Calculations on Zn migration by the vacancy mechanism in ZrN [Fm-3m] (on N's site, paired with a vacancy of N) with RPBE on r2SCAN geometries (remark: not checked against measurements; activation energies built on it missed their lab check) yield an activation energy for migration in three dimensions of 2.85 eV and an E_saddle,max (solute hops) − E_min (solute–vacancy pair) of 2.85 eV. Calculations on brookite TiO2:B (2 B_Ti + 1 V_O per 8 f.u.) (lowest in energy of the arrangements tried, cell shape and volume relaxed, space group P1) with HSE06 on r2SCAN+rVV10 geometries (remark: not checked against measurements; the brookite cell is partly reconstructed; the brookite cell's phonons weren't tested) yield a calculated band gap of 4.22 eV. With ωB97M-V//ωB97X-D3(BJ), we obtain for the gas-phase dissociative ionization e⁻ + AsH(tBu) → AsH + tBu⁺ + 2 e⁻ (remark: not checked against measurements) a reaction threshold energy from thermochemistry at 0 K of 8.83 eV. Calculations on the 18 In atoms in In-Ga-Zn oxide (amorphous, 1:1:2 metal atomic ratio) (undefected host, quenched structure no. 5) with DFT-r2SCAN (remark: not checked against measurements; a learned potential made the glass) yield an average initial-state In 1s binding energy shift of the 11 atoms coordinated by 5 O, relative to the average over all In atoms of 0.04 eV and an average initial-state In 1s binding energy shift of the 6 atoms coordinated by 6 O, relative to the average over all In atoms of -0.11 eV. With DFT-HSE06, we obtain for oxygen vacancy in 3:1:1 amorphous In-Ga-Zn oxide (In:Ga:Zn cation ratio) (averaged across sites) (remark: a learned potential made the glass; not checked against measurements) a lowest single-hop migration barrier of the vacancy in charge state +2 of 0.57 eV. Calculations on a Zn atom (bonded to 4 O; 3.60 Å from the defect) (the lower in coupling of 2 such) at an O vacancy (charge +2; the missing O was bonded to 2 In and 1 Zn; nearest metals In at 2.2 Å, In at 2.5 Å, Zn at 2.7 Å, Ga at 3.4 Å and Ga at 3.5 Å) in In-Ga-Zn oxide (amorphous, 1:3:2 metal atomic ratio) with DFT-r2SCAN (remark: such values missed their lab check; a learned potential made the glass; includes a lasting rearrangement of the glass) yield an electric quadrupole interaction constant C_Q(⁶⁷Zn) of 20.8 MHz and an electric-field-gradient (EFG) asymmetry η of 0.72. With r2SCAN+rVV10, we obtain for the reaction CH3O3S* + H2 → MeSO3H + H* at a full inhibitor layer of methanesulfonic acid (bound by MeSO3H → CH3SO3* + ½ H2; 6.1 per nm²) on bare W(110) (1.48 nm² cell) a d_TS(H–O) of the bond formed in the reaction of 1.05 Å, a H-H distance at the transition state, for a bond that the reaction breaks of 1.32 Å, a shorter of the two scissile oxygen–tungsten bond distances at the transition state of 2.38 Å, a longer of the two scissile O–W bond lengths in the TS geometry of 3.64 Å, a lower bound on the saddle-point imaginary frequency of 414 1/cm and a zero-point vibrational energy (ZPVE) correction to the transition-state energy vs separated reactants of 0.13 eV. Calculations on Sc3MgRu2 [P4/mmm] with RPBE (remark: not checked against measurements) yield a total EPC strength λ of 0.232, a transport electron-phonon coupling constant λ_tr along a of 0.225, a transport EPC constant λ_tr (c axis) of 0.223 and a logarithmically averaged phonon energy ħω_log of 17.7 meV. With RPBE//r2SCAN+rVV10, we obtain for the reaction HfCp2Me2 → C12H15Hf* + H* (by C-H scission, with the H going to the surface's N; HfCp2Me2 = bis(cyclopentadienyl)dimethylhafnium) on clean TiN(100) surface (1.16 nm² periodic slab model) (remark: not checked against measurements) a reaction energy with the products still adsorbed, referenced to the separated reactants of 1.68 eV. With DFT-HSE06, we obtain for Ag_La in hexagonal La2O3 [P-3m1] (remark: a further charge may be stable) a maximum stable charge state, q_max of 2 e and a lowest stable defect charge state of -4 e. With HSE06 (partly with r2SCAN force constants) + T-matrix and Boltzmann transport, we obtain for Be on Ga's site in wurtzite GaN [P63mc] (charge -1, no free-carrier scattering, 1e20 defects/cm³) (remark: the same calculation in r2SCAN missed its lab check on dopants that give free carriers; the defect's scattering is probably a little low) a ⟨τ_ph-def⁻¹⟩ at 1 THz (IFC perturbation only) of 0.0067 ns⁻¹, a ⟨τ_ph-def⁻¹⟩ at 1.5 THz (IFC perturbation only) of 0.045 ns⁻¹, a ⟨τ_ph-def⁻¹⟩ at 2 THz (IFC perturbation only) of 0.19 ns⁻¹, a ⟨τ_ph-def⁻¹⟩ at 3 THz (IFC perturbation only) of 1.5 ns⁻¹, a ⟨τ_ph-def⁻¹⟩ at 4 THz (IFC perturbation only) of 10 ns⁻¹ and a ⟨τ_ph-def⁻¹⟩ at 6 THz (IFC perturbation only) of 32 ns⁻¹. Calculations on a vacancy of Si next to interstitial O in 4H-SiC [P63mc] (4H polytype, charge -1, spin 1/2, on the hexagonal site of Si, about Cs symmetry, nucleus: C with 3 Si at 1.79 Å, 3.45 Å from the atom with the most spin) with DFT-HSE06 yield a ¹³C hyperfine tensor eigenvalue with the smallest absolute value of 27.9 MHz, a ¹³C hyperfine principal value A_2 (intermediate in magnitude) of 28.2 MHz, a largest-magnitude principal value of the ¹³C hyperfine tensor of 47.3 MHz and a core spin-polarisation contribution to the ¹³C Fermi contact term of -6.68 MHz. Calculations on InLa2Ni2 [Pbam] (r2SCAN-relaxed structure, c < a < b) with PBEsol + Boltzmann transport with a constant mean free path (remark: the same calculation in r2SCAN missed its lab check; so anisotropic that a polycrystal's value can lie far from the mean) yield an apparent carrier concentration from the magnitude of the mean Hall coefficient at 295 K of 1.71 ×10²² cm⁻³ and a carrier Hall mobility normalised to a mean free path of 1 nm at 295 K of 1.74 cm²/(V s). Calculations on gaseous Rh(NH2)(chd)⁻ (anion of: amido(1,3-cyclohexadiene)rhodium) with ωB97M-V//ωB97X-D3(BJ) yield a ground-state 2S + 1 value of 2. Calculations on the gas-phase reaction SiF4(thf) → SiF4 + THF (thf: tetrahydrofuran) with ωB97M-V//PBE0-D3(BJ) (remark: not checked against measurements) yield a bond strength as the dissociation enthalpy at T = 298 K of 25.8 kJ/mol, a G(products) − G(reactants) at 298 K and 1 bar of -18 kJ/mol, a G(products) − G(reactants) at 500 K and 1 bar of -50 kJ/mol and a G(products) − G(reactants) at 700 K and 1 bar of -82 kJ/mol. With DFT-PBEsol, we obtain for polar orthorhombic (Pca21) ZrO2 with Al on 12.5% of the cation sites and F on 6.25% of the anion sites (stress-free, one quasi-random Zr28Al4O60F4 cell, single domain, axis 1 the long one and 3 along the polarization as counted from fluorite) (remark: not checked against measurements; the polar phase is strongly distorted; a more distorted form of the stress-free polar phase is lower) an elastic tensor component C11 of 233 GPa, an elastic tensor component C22 of 348 GPa, an elastic tensor component C33 of 340 GPa, an elastic tensor component C23 of 124 GPa, an elastic tensor component C13 of 63 GPa and an elastic tensor component C12 of 99 GPa. Calculations on the (H_i + Al_Hf) complex in HfO4Zr [Pc] (ferroelectric orthorhombic phase with alternating (001) planes of Hf and Zr, q = -2) with DFT-r2SCAN yield a Bader charge on a single Zr atom at 2.6 Å from the defect centre of 2.58 e, a Bader charge on a single Hf atom at 2.8 Å from the defect centre of 2.64 e, a Bader charge on a single O atom at 3.0 Å from the defect centre of -1.34 e, a Bader charge on a single O atom at 3.2 Å from the defect centre of -1.42 e, an O Bader charge (mean of 2 atoms, 3.3 Å from defect centre) of -1.36 e and a Bader charge on a single Zr atom at 3.3 Å from the defect centre of 2.65 e. Calculations on the reaction [I]* + Ru(EtCp)2 → EtCp* + [I]Ru(EtCp) (Ru(EtCp)2 = bis(ethylcyclopentadienyl)ruthenium) at a full inhibitor layer of iodoethane (bound by EtI → C2H5* + I*; 2.7 per nm²), less one molecule per cell, on clean copper (111) surface (10 Pa gas pressure, 1.48 nm² cell) with transition-state theory on optB88-vdW//r2SCAN+rVV10 (remark: not checked against measurements; an unconfirmed saddle; with estimated vibrations) yield a log10 of the first-order rate constant for reaction of the adsorbed species, in s⁻¹, at 250 °C of -4.5. Calculations on substitutional In at a lattice site 2.3 Å below the stepped Mo(321) surface with r2SCAN+rVV10 on rescaled rev-vdW-DF2 geometries (remark: the same calculation in rev-vdW-DF2 missed its lab check on pure metals) yield an energy change on replacing one molybdenum atom with indium drawn from gaseous InH3 less 3/2 H2, the removed atom going to solid molybdenum of -0.90 eV and a segregation energy ΔE_seg referenced to a like site 4.0 Å beneath the surface (negative values favour this site) of 0.26 eV. With LAK on r2SCAN geometries, we obtain for a Zn atom (bonded to 4 O; 3.44 Å from the defect) at an O vacancy (charge 0; the missing O was bonded to 2 In and 1 Zn; nearest metals In at 1.7 Å, Zn at 1.7 Å, In at 1.8 Å, Zn at 3.4 Å and Zn at 3.5 Å) in amorphous oxide of In and Zn in the atomic ratio 1:1 (remark: such values missed their lab check; a learned potential made the glass) an electric quadrupole interaction constant C_Q(⁶⁷Zn) of 21.1 MHz. With PBEsol (partly with r2SCAN force constants) + T-matrix and Boltzmann transport, we obtain for Sn_Al in w-AlN (charge state +1, free-carrier scattering neglected, defect concentration 1 × 10²⁰ cm⁻³, directionally averaged) (remark: the same calculation in r2SCAN missed its lab check on dopants that give free carriers) a lattice thermal conductivity at 300 K with defect scattering from the mass difference only of 130 W/mK. With ωB97M-V//r2SCAN+rVV10, we obtain for the reaction Al* + 3 F* + CH3OH(g) → Al vacancy + AlF2(OCH3)(g) + HF(g) at a top Al atom (originally bonded to 2 O and 2 F) on amorphous Al2O3 film surface carrying 7.2 fluorine atoms per nm² (in-plane supercell area: 1.11 nm2) (remark: r2SCAN+rVV10 missed its lab check on which materials etch; one patch of a glass that a learned potential made; the surface is metastable, as it has a lower form) a ΔE_rxn per atom removed (overall reaction) of 3.62 eV. Calculations on Ta-substituted 2H-WSe2 (P63/mmc, 4.17% of W replaced, N_Ta = 6.7×10²⁰ cm⁻³) (layered bulk, neutral dopants in a periodic supercell, undoped r2SCAN+rVV10 lattice parameters, without SOC) with LAK on r2SCAN+rVV10 geometries (remark: the same calculation in HSE06 missed its lab check) yield a calculated doping-induced band gap change between the host-like band edges of -0.041 eV. Calculations on the (H_i + N_O) complex in MgO [Fm-3m] (charge 0, C3v symmetry, atom: the defect's H, with 1 N and 3 Mg as neighbours) with DFT-r2SCAN yield an Einstein wavenumber ν̃_E in the stiffest direction with the remaining atoms held fixed of 3348 1/cm, a middle principal Einstein frequency of the atom with the rest of the lattice held fixed of 1172 1/cm and an Einstein wavenumber along the softest principal axis (all other atoms fixed) of 1168 1/cm.